First-principles data

Be4TeSe3 [P-43m, No. 215] by PW91 => relative permittivity ε_r (electronic contribution, averaged over directions) 6.433, long-wavelength refractive index n_∞ averaged over polarisation directions 2.536, signed birefringence (n_ε − n_ω) 0.000
TiZrSi2O8 [P3, No. 143] by PBE => relative permittivity ε_r (electronic contribution, averaged over directions) 2.606, long-wavelength refractive index n_∞ averaged over polarisation directions 1.614, signed birefringence (n_ε − n_ω) 0.008
Y2Sc2In3N7 [Imm2] by PBEsol (remark: doubtful) => relative permittivity ε_r (electronic contribution, averaged over directions) 9.748, long-wavelength refractive index n_∞ averaged over polarisation directions 3.122
Cd3ZnTe3S [R3m] by PBEsol (remark: doubtful) => relative permittivity ε_r (electronic contribution, averaged over directions) 9.410, long-wavelength refractive index n_∞ averaged over polarisation directions 3.068
GeSi2N4 [Fd-3m] by PBE => relative permittivity ε_r (electronic contribution, averaged over directions) 5.657, long-wavelength refractive index n_∞ averaged over polarisation directions 2.378, signed birefringence (n_ε − n_ω) 0.000
AlScInYO6 [R3, No. 146] by PBEsol => relative permittivity ε_r (electronic contribution, averaged over directions) 4.490, long-wavelength refractive index n_∞ averaged over polarisation directions 2.119, signed birefringence (n_ε − n_ω) -0.074
In4Te3S3 [P1, No. 1] by PBEsol (remark: doubtful) => relative permittivity ε_r (electronic contribution, averaged over directions) 8.805, long-wavelength refractive index n_∞ averaged over polarisation directions 2.967
TiZrSr2O6 [I4/m, No. 87] by PBEsol+U => relative permittivity ε_r (electronic contribution, averaged over directions) 5.185, long-wavelength refractive index n_∞ averaged over polarisation directions 2.277, signed birefringence (n_ε − n_ω) 0.017
AlInSTe [C2, No. 5] by PBE (remark: doubtful) => relative permittivity ε_r (electronic contribution, averaged over directions) 11.11, long-wavelength refractive index n_∞ averaged over polarisation directions 3.333
Cu4I3Cl [P-43m] by PBEsol (remark: doubtful: differences from other cells or methods may come from unequal k-meshes, smearings or other settings) => relative permittivity ε_r (electronic contribution, averaged over directions) 6.520
Ga3YO6 [R3, No. 146] by PBEsol => relative permittivity ε_r (electronic contribution, averaged over directions) 4.473, long-wavelength refractive index n_∞ averaged over polarisation directions 2.115, signed birefringence (n_ε − n_ω) -0.053
GaAl2Sc3N6 [C2/m, No. 12] by PBE => relative permittivity ε_r (electronic contribution, averaged over directions) 8.307, long-wavelength refractive index n_∞ averaged over polarisation directions 2.882
CsCl-type CsBr [Pm-3m] by PBEsol => relative permittivity ε_r (electronic contribution, averaged over directions) 3.183, long-wavelength refractive index n_∞ averaged over polarisation directions 1.784, signed birefringence (n_ε − n_ω) 0.000; vs measured: electronic permittivity = 2.78 (CsCl structure, 290 K), refractive index = 1.66 (mid-IR optics)
Cd2ZnS3 [F222] by PBEsol (remark: doubtful) => relative permittivity ε_r (electronic contribution, averaged over directions) 6.342, long-wavelength refractive index n_∞ averaged over polarisation directions 2.518
CsRbTeBr6 [F-43m] by PBE+D3(BJ) => relative permittivity ε_r (electronic contribution, averaged over directions) 3.675, long-wavelength refractive index n_∞ averaged over polarisation directions 1.917, signed birefringence (n_ε − n_ω) 0.000
In2GaAlP4 [Pm] by PBEsol (remark: doubtful) => relative permittivity ε_r (electronic contribution, averaged over directions) 10.37, long-wavelength refractive index n_∞ averaged over polarisation directions 3.220